DFT results

formula	space group	case	functional	remark	total magnetic moment per atom [μB per atom]
Al₂Co₄Ir	R3m, #160	-	GGA-PBEsol	-	0.7
Fe₂Si	P-3m1, #164	biaxially strained by +0.5% in the (0001) plane	MS1	doubtful	0.7
Ni₆PdMn₂Fe₃	Pmm2, #25	-	r2SCAN meta-GGA	-	1.7
Co₅Pt₂Fe₇	P4/mmm, #123	-	TASK	-	2.2
Ni₃Pt₃FeMn	C2/m, #12	-	DFT-LDA	-	1.2
Ga₂Rh₄CrAl	P4/mmm, #123	at 9 gigapascals	HSE06 hybrid DFT	-	0.0
FeCo3N	Pm-3m	+2.4% uniaxial strain along [110]	rMGGAC	-	1.6
OsHBr2Cl4	C2/m	-3% biaxial strain in the (100) plane	DFT-LDA	-	0.4
GaAl₂Mn	P6₃/mmc, #194	UUDD spin arrangement	DFT-LDA	-	0.0
Co3Pt7	C2/m	-	r2SCAN meta-GGA	-	0.9
Pd₉FeTi₂	P4/mmm, #123	-	HSE06 hybrid DFT	-	0.4
Cd3MnTe4	R3m	spins alternating (0001) planes	GGA-PBEsol	-	0.0
YGdO₄	C2/m, #12	C2/m configuration, 64% heteroatomic pairs	r2SCAN meta-GGA	-	1.2
C₁₂H₁₀CuN₁₂	P-1, #2	biaxially strained by +1.5% in the (001) plane	rVV10	-	0.0
MnHf₆AsP	P-6, #174	AFM, alternating (10-10) planes	r2SCAN meta-GGA	doubtful	0.0
In₃Fe₂	P-3m1, #164	+2% biaxial (0001) strain at constant perpendicular cell length	HSE06 hybrid DFT	-	1.1
Rb2CuNiCl6	P-3m1	-	GGA-PBEsol	-	0.2
NiInF₃	Pm-3m, #221	-	v2-sregTM	-	0.0
VLaO₃	Imma, #74	-	WC	-	0.0
CdCoF5	Immm	-	v2-sregTM	-	0.6
AlCrGaInO₆	R3, #146	collinear up-up-down state	HSE06 hybrid DFT	-	0.1
RuTiSrBaO₆	F-43m, #216	-	AM05	-	0.2
C₄H₈CuN₂O₄	P2₁/c, #14	at 4 gigapascals	rVV10	-	0.1
CrBiTe2	R-3m	-	DFT-LDA	-	0.0